First-principles data

Within DFT (LDA), Ru2AlGe (space group P4/mmm, #123) (remark: doubtful: the cell and its end members may not have kept one structure) is found to have a RuAl–RuGe mixing energy (Pm-3m endmembers as reference) of -36.51 meV per atom.